Computed values

HSE06 gives Ru2CoNi3 [P3m1] a calculated energy gap of 0.0 eV.
HSE06 predicts that EuHgPb [P63mc] has a calculated energy gap of 0.0 eV.
r²SCAN gives a (010)-oriented InAl2As3 surface [Cc] (18.5 Å film) a calculated energy gap of 1.4 eV.
HSE06 predicts that MnCoFe6Ni16 [Cmmm] has a calculated energy gap of 0.0 eV.
r²SCAN gives a (110)-oriented V2CrMn surface [Fm-3m] (8.1 Å film) a calculated energy gap of 0.0 eV.
WC gives a (11-20)-oriented Rh3NiAl6 surface [P3m1] (8.2 Å film) a calculated energy gap of 0.0 eV.
r²SCAN gives a (001)-oriented FeAl5 surface [Pmma] (20.8 Å film) a calculated energy gap of 0.0 eV.
HSE06 predicts that BaMnAl3 [Pm-3m] has a calculated energy gap of 0.0 eV.
PBEsol gives Pd6Zn2B [Fm-3m] a calculated energy gap of 0.0 eV.
HISS gives a (001) surface slab of RuNiSi (about 10 Å thick (on the ordered crystal's own axes), with Ir for the outermost Ni) a calculated energy gap of 0.0 eV.
HSEsol gives a (110)-oriented CuAuSn surface [F-43m] (6.4 Å film) a calculated energy gap of 0.0 eV.
WC gives a (100)-oriented Rb2PBr5 surface [I4mm] (19.3 Å film) a calculated energy gap of 2.3 eV.
PBEsol predicts that a (110)-oriented NbW2Si6 surface [I4/mmm] (6.8 Å film) has a calculated energy gap of 0.0 eV.
PBEsol predicts that Sr4Ni2Pt6Si7Ge [I-42m] has a calculated energy gap of 0.0 eV.
PBEsol predicts that a (10-11)-oriented Hf6Zn7 surface [R-3m] (8.8 Å film) has a calculated energy gap of 0.0 eV.
r²SCAN gives TaMo3 [Fm-3m] a calculated energy gap of 0.0 eV.
HSE06 predicts that YRe4Si2 [P42/mnm] has a calculated energy gap of 0.0 eV.
HSE06 gives the (110) surface of MgHN [Ama2] (7.0 Å film) a calculated energy gap of 3.2 eV.
HSE06 gives a (110)-oriented Pb3Se2Te surface [P2/m] (3.8 Å film) a calculated energy gap of 0.8 eV.
HSE06 gives a (100)-oriented Ga5Al7 surface [C2/m] (19.7 Å film) a calculated energy gap of 0.0 eV.
HISS+SOC predicts that a (010)-oriented MgCdSe2 surface [Cm] (6.4 Å film) has a calculated energy gap of 3.3 eV.
r²SCAN gives a (11-20)-oriented AgTlO2 surface [R-3m] (12.0 Å film) (remark: doubtful: the gap is so narrow that the bands may be crossed or inverted) a calculated energy gap of 0.0 eV.
HSE06 predicts that a sheet of WOF3 [Cmcm] (1 layer) has a calculated energy gap of 0.0 eV.
LAK gives HgSnS [P3m1] a calculated energy gap of 0.4 eV.
r2SCAN+D3(BJ) predicts that a 2D form of SbSe2 [R-3m] (4 layers) has a calculated energy gap of 0.0 eV.
HISS gives a (010)-oriented Au2Ag6Sb surface [Immm] (8.7 Å film) a calculated energy gap of 0.0 eV.
PBEsol+DMFT predicts that Mn6Sn2CN [C2/m] has a calculated energy gap of 0.0 eV.
HSE06+D3(BJ) gives a 2D form of IrSnS4 [P2/m] (2 layers) (remark: doubtful: the cells may differ in a second way, such as a distortion that only some of them made, so their differences needn't come from the stated change) a calculated energy gap of 1.1 eV.
HSEsol gives BaAs2Te2Se6 [P-1] a calculated energy gap of 1.2 eV.
r²SCAN predicts that a (10-11)-oriented SrOs2O6 surface [P-31m] (3.4 Å film) has a calculated energy gap of 0.2 eV.
HSE06 gives a (110)-oriented HfTiPdCu surface [P4mm] (4.5 Å film) a calculated energy gap of 0.0 eV.
HSE06 predicts that La8AgGa2 [C2/m] has a calculated energy gap of 0.0 eV.